When the (11-20) surface of AlInCr4C2 in P-6m2, #187 (film thickness 7.2 Å) is calculated with GGA-PBEsol, the net magnetic moment μ is 0.5 Bohr magnetons per atom.
When the (010) surface of MnMgF4 in C2/c, #15 (film thickness 10.8 Å) is calculated with r²SCAN+rVV10, the net magnetic moment μ is 0.8 Bohr magnetons per atom.
When a sheet of FeMnS2 in P-4m2, #115 (N = 4 layers) is calculated with HSE06+D3(BJ), the net magnetic moment μ is 1.8 Bohr magnetons per atom.
When the (11-20) surface of TmRbO2 in R-3m, #166 (film thickness 3.4 Å) is calculated with r²SCAN, the net magnetic moment μ is 0.5 Bohr magnetons per atom.
When the (11-20) surface of BiCoTlCl6 in P312, #149 (film thickness 6.7 Å) is calculated with HISS, the net magnetic moment μ is 0.3 Bohr magnetons per atom.
We ran GGA-PBEsol on a (100) film of RhPt2Zn (about 8 Å thick ({110} on the underlying tetragonal axes)) and found that its net magnetic moment μ is 0.0 Bohr magnetons per atom.
When the (11-20) surface of GdCuGe in P63/mmc (8.4 Å film) is calculated with r²SCAN, the net magnetic moment μ is 2.4 Bohr magnetons per atom.
We ran HSE on the (11-20) surface of ZnNi2Co in R-3m, #166 (film thickness 3.8 Å) (remark: doubtful: the run may have ended in a false, metastable or unconverged electronic or spin state) and found that its net magnetic moment μ is 0.9 Bohr magnetons per atom.
When the (101) surface of rutile VO2 in P42/mnm (4.8 Å film) is calculated with r²SCAN, the net magnetic moment μ is 0.3 Bohr magnetons per atom.
We ran LDA on the (100) surface of InPt2Np2 in P4/mbm, #127 (film thickness 7.6 Å) (remark: not the ground state) and found that its net magnetic moment μ is 1.6 Bohr magnetons per atom.
We ran r²SCAN on the (110) surface of AlIrMnNb in F-43m, #216 (film thickness 8.6 Å) and found that its net magnetic moment μ is 0.9 Bohr magnetons per atom.
We ran TASK on Pd2CoFe in I4/mmm, #139 and found that its net magnetic moment μ is 1.5 Bohr magnetons per atom.
We ran GGA-PBEsol on the (110) surface of Pd5Fe4 in I4/mmm, #139 (film thickness 11.3 Å) and found that its net magnetic moment μ is 1.5 Bohr magnetons per atom.
We ran HSE on the (110) surface of CoSc2Mg in P4/mmm, #123 (film thickness 4.4 Å) and found that its net magnetic moment μ is 0.0 Bohr magnetons per atom.
We ran r²SCAN on the (001) surface of Ni8Te in I4/mmm, #139 (film thickness 5.4 Å) and found that its net magnetic moment μ is 0.5 Bohr magnetons per atom.
When the (11-20) surface of GaFeCsF6 in P312, #149 (film thickness 8.1 Å) is calculated with r²SCAN, the net magnetic moment μ is 0.4 Bohr magnetons per atom.
We ran HSE on the (0001) surface of Co2Se3 in R-3c, #167 (film thickness 5.2 Å) and found that its net magnetic moment μ is 0.4 Bohr magnetons per atom.
When GaCo2Ge in Fm-3m, #225 is calculated with r²SCAN-L, the net magnetic moment μ is 0.3 Bohr magnetons per atom.
When the (010) surface of V2Ga2O7 in C2/m, #12 (film thickness 4.3 Å) is calculated with r²SCAN, the net magnetic moment μ is 0.2 Bohr magnetons per atom.
We ran HSEsol on the (001) surface of Zn2Fe in I41/amd, #141 (film thickness 10.9 Å) and found that its net magnetic moment μ is 0.9 Bohr magnetons per atom.
We ran r²SCAN+rVV10 on the (100) surface of Ru3Cu2O8 in C2/m, #12 (film thickness 14.1 Å) and found that its net magnetic moment μ is 0.2 Bohr magnetons per atom.
When the (100) surface of NpPd2Ge2 in I4/mmm (8.2 Å film) is calculated with PBEsol+SOC, the net magnetic moment μ is 0.8 Bohr magnetons per atom.
When Ru3CaBaO10 in Cm, #8 is calculated with HSE (remark: doubtful), the net magnetic moment μ is 0.1 Bohr magnetons per atom.
We ran HISS on MnSr2TeO6 in I4/m, #87 (remark: not the ground state) and found that its net magnetic moment μ is 0.5 Bohr magnetons per atom.